Simulation summary

We ran r²SCAN on an O atom (bonded to 1 Ga and 3 Zn; 2.74 Å from the defect) at interstitial H (charge -1; as H on metal; nearest metals Zn at 1.7 Å, In at 1.9 Å, Ga at 3.1 Å, Ga at 3.4 Å and Zn at 3.4 Å) in amorphous InGaZnO4 of low density (5.53 g/cm³) (remark: not checked against measurements; a learned potential made the glass; usually not the lowest form at this charge; without the cell's charged background, about 0.2 eV higher per unit of positive charge; with the core hole its sign may differ) and found that its initial-state O 1s binding-energy shift (relative to its element's mean in the defect-free film) is 0.48 eV and its initial-state O 1s binding-energy shift (relative to the same atom without the defect) is -0.09 eV.